{"compound": "V3W3Al2", "space_group": "Pmm2", "method": "r2SCAN", "atomic volume [A^3/atom]": 14.6}